Calculated properties

zircon-type ZrSiO4, complex formed by a P-for-Si substitution and a F-for-O substitution, charge -1, spin 1/2, about C1 symmetry, nucleus: O with 1 Si at 1.62 Å and 2 Zr at 2.21 to 2.24 Å, 5.65 Å from the atom with the most spin | HSE06 (remark: this charge is never the stable one) | isotropic hyperfine interaction with the oxygen-17 nucleus: -7.51 MHz | electron–nuclear dipolar coupling constant T for ¹⁷O (A∥ = A_iso + 2T): -0.54 MHz | local spin population from Voronoi analysis: 0.009 electrons | s contribution to the site's PAW-sphere spin magnetisation: 0.001 electrons | site-projected net spin of p character (PAW sphere): 0.001 electrons
Si at the Σ19 (331)[1-10] symmetric tilt grain boundary in fcc Cu, substituting for Cu, 3.59 solute atoms per nm² | r2SCAN + Landauer transport (remark: this method missed its lab check on pure metals' clean boundaries; may not be converged) | segregation-induced change in GB specific resistance: 0.109 fΩ m² | area-normalized resistance: 0.364 fΩ m² | average probability of electron reflection: 29.6 % | Landauer conductance per unit area: 0.8141 ×10¹⁵ S/m²
Hf (No. 194), Ni substituting for Hf at the I2 intrinsic stacking fault on (0001) | r2SCAN | nearest-neighbor distance of Ni on the site nearest the fault plane: 2.755 Å | d_NN(Ni) far from the fault: 2.66 Å | relaxation volume far from the fault: -10.2 Å^3
polar o-phase (Pca21) HfO2 (001) film with 6 layers of metal ions and vacuum on both sides, bulk polarization along c, both surfaces with 1 HF adsorbed apiece per 26 Å² cell, surface polarity assigned as cleaved | r2SCAN+rVV10 (remark: not checked against measurements; the film left that phase as it relaxed, and what it became depends on the search; sensitive to the arrangement of H) | ΔE_vac (P+ surface minus P− surface): -0.25 eV